Computed values

According to PBEsol on HSE06 geometries, the Mo interstitial in α-gallium nitride (charge state +3, total spin 3/2, point group approx. Cs) has a net spin on all the Ga atoms of 0.26 electrons, a net spin on all the Mo atoms of 1.92 electrons and a net spin on all the N atoms of 0.82 electrons. At the transition-state theory on RPBE with r²SCAN+rVV10's prefactor level, a single Al adatom on Cu(111) with both in-plane lattice constants reduced by 1.5% (remark: not checked against measurements; only a scale, as the barrier is under 3 kT) shows a rate per path of hopping in the easiest direction (25 °C) of 4.8e+11 s⁻¹, a rate per path of hopping in the easiest direction (100 °C) of 6.7e+11 s⁻¹, a rate per path of hopping in the easiest direction (250 °C) of 9.8e+11 s⁻¹ and a rate per path of hopping in the easiest direction (400 °C) of 1.2e+12 s⁻¹. At the PBEsol level, the Ta site occupied by Al in a stack of amorphous SiO₂ between two TaN(001) contacts with an extra 4.0 O per nm² (interface 1, 2.1 Å from the electrode's outermost plane, site bonded to 5 N and 1 O, 8.0×10¹³ /cm²) (remark: one site in one model; the defect moves or rebonds away from this site; includes another atom's leaving its site) shows a Bader charge of the Al atom of 2.51 e. According to ωB97M-V/SMD//B3LYP-D4 with no outer waters, the aqueous conversion of [VO(C2H5O7P2)(OH)(H2O)2]²⁻ (distorted octahedral, doublet, ligand bound by 2 phosphoryl O, protonated at alcohol O and phosphoryl O) to [VO(C2H5O7P2)(OH)(H2O)]²⁻ (square pyramidal, doublet, ligand bound by 2 phosphoryl O, protonated at alcohol O and phosphoryl O) (balanced by liquid water; ligand, in any protonation state: 1-hydroxyethane-1,1-diphosphonate) (remark: not checked against measurements) has a standard Gibbs energy change at 25 °C of 4.6 kJ/mol. At the HSE06 level, the vanadium interstitial next to Au at a substitutional site in silicon-I (charge 0, spin 1, about C3v symmetry, nucleus: Si with 4 Si at 2.32 to 2.42 Å and 1 V at 2.51 Å, 2.51 Å from the atom with the most spin, mean of 3 alike) shows a net spin on the atom (in its Voronoi cell) of 0.020 electrons, a net s spin on the atom (in its PAW sphere) of -0.008 electrons, a net p spin on the atom (in its PAW sphere) of -0.017 electrons and a net d spin on the atom (in its PAW sphere) of 0.011 electrons. At the r²SCAN level, one N atom replacing one O atom in amorphous Ga-Zn oxide (Ga:Zn atomic ratio 2:1) (charge +1, as N bonded to an O, with O bonded to Ga at 1.84 Å, Zn at 2.12 Å, and N bonded to Ga at 1.83 Å, Ga at 1.87 Å) (remark: a learned potential made the glass) shows a O-N bond length of 1.524 Å, a highest harmonic wavenumber of the defect's atoms, with the host held of 897 cm-1, a Bader charge of that O of -0.91 e and a Bader charge of that N of -0.93 e. According to r²SCAN, cleavage on the (10-11) plane of zirconium (P6₃/mmc) (cleaved between atomic layers spaced 2.06 Å apart) (remark: r2SCAN probably overstates the clean faces' magnetism) has a traction (at a rigid opening of 1.05 Å) of 15.1 GPa, a traction (at a rigid opening of 1.4 Å) of 13.7 GPa, a traction (at a rigid opening of 1.9 Å) of 10.6 GPa, a traction (at a rigid opening of 2.6 Å) of 6.30 GPa and a traction (at a rigid opening of 3.6 Å) of 2.24 GPa. According to r²SCAN+rVV10, the ligand transfer O* + SOF2 → O-SOF* + F*, which hands F to a top Zn atom (originally bonded to 3 O) on bare wurtzite ZnO(10-10) (1.34 nm² cell) (remark: not checked against measurements) has an activation barrier (from the adsorbed state) of 0.43 eV, a transition-state energy (relative to the separated reactants) of -0.53 eV and a reverse barrier of 1.68 eV. According to PBE0-D3(BJ)//ωB97X-D3(BJ), the ligand-exchange reaction TaI₅ + Al(N(CH₃)₂)3 → Ta(N(CH₃)₂)I4 + Al(N(CH₃)₂)2I in the gas phase (remark: not checked against measurements; one step's saddle wasn't found in DFT) has a transition-state enthalpy at 298 K (relative to the separated reactants, singlet path, step 2 of 2) of -78.0 kJ/mol. At the LAK on r²SCAN geometries level, InP (F-43m) with B on 1.56% of the In sites (3.1×10²⁰ cm⁻³) (periodic array of neutral dopants, at the undoped r2SCAN+rVV10 lattice, no spin-orbit coupling) (remark: not checked against measurements) shows a shift of the valence band edge on doping (aligned at the host's cores) of 0.003 eV, a spectral weight kept by the valence band edge of 97 %, a share of the valence band edge on B of 0.1 %, a shift of the conduction band edge on doping (aligned at the host's cores) of -0.119 eV, a spectral weight kept by the conduction band edge of 86 % and a share of the conduction band edge on B of 2.3 %. According to DD-r²SCAN, Ti on Hf's site next to a vacancy of O in monoclinic HfO2 (P21/c) (in its lowest form at each charge) (remark: the supercell may bias an open shell's anisotropy; not checked against measurements) has a lowest principal value of the elastic dipole (positive if it expands the crystal) (charge 0) of -7.7 eV, a middle principal value of the elastic dipole (positive if it expands the crystal) (charge 0) of -4.1 eV and a highest principal value of the elastic dipole (positive if it expands the crystal) (charge 0) of -2.7 eV. At the HSE06 level, interstitial Ir in α-quartz SiO2 (P3221) (charge +2, spin 1/2, about C1 symmetry, nucleus: O with 2 Si at 1.68 to 1.69 Å and 1 Ir at 2.07 Å, 2.07 Å from the atom with the most spin) shows a principal ¹⁷O hyperfine value (smallest in size) of -2.47 MHz, a principal ¹⁷O hyperfine value (middle in size) of -2.88 MHz, a principal ¹⁷O hyperfine value (largest in size) of -6.84 MHz and a core-polarization part of the isotropic ¹⁷O hyperfine coupling of 0.30 MHz. According to r²SCAN, an O atom (bonded to 3 In and 1 Zn; 2.65 Å from the defect) at an O vacancy holding one H (charge -1; as H on metal; the missing O was bonded to 1 Ga and 2 Zn; nearest metals Zn at 1.6 Å, Ga at 1.6 Å, Zn at 2.6 Å, Zn at 2.7 Å and Zn at 3.4 Å) in amorphous In-Ga-Zn oxide (In:Ga:Zn = 2:1:1) (remark: such values missed their lab check; a learned potential made the glass; it may ionize in a larger cell; metals trap two of the electrons, and in HSE06 such forms are almost never as stable as charge +1) has a quadrupole coupling C_Q of ¹⁷O of 3.85 MHz and a field-gradient asymmetry η of 0.19. According to transition-state theory on r²SCAN+rVV10 with RPBE's prefactor, a single Au adatom at a densely packed step edge of Ni(100) (remark: this method missed its lab check on barriers) has a rate per path of hopping along the step's foot (25 °C) of 2.6e+07 s⁻¹, a rate per path of hopping along the step's foot (100 °C) of 2.5e+08 s⁻¹, a rate per path of hopping along the step's foot (250 °C) of 3.2e+09 s⁻¹ and a rate per path of hopping along the step's foot (400 °C) of 1.3e+10 s⁻¹. According to r²SCAN, interstitial Cu in alpha-NbO2 (I41/a) (remark: this charge state isn't settled) has a distance from the Cu atom to its nearest neighbour, O (charge +3) of 1.97 Å, a distance from the Cu atom to its nearest neighbour, O (charge +1) of 1.95 Å and a distance from the Cu atom to its nearest neighbour, O (charge -1) of 1.96 Å. At the HSE06 level, Fe at a substitutional site in diamond (carbon) (charge -1, spin 1/2, about C3v symmetry, nucleus: C with 3 C at 1.49 Å and 1 Fe at 1.75 Å, 1.75 Å from the atom with the most spin) shows a principal ¹³C hyperfine value (smallest in size) of -22.8 MHz, a principal ¹³C hyperfine value (middle in size) of -22.8 MHz, a principal ¹³C hyperfine value (largest in size) of 28.5 MHz and a core-polarization part of the isotropic ¹³C hyperfine coupling of -19.4 MHz.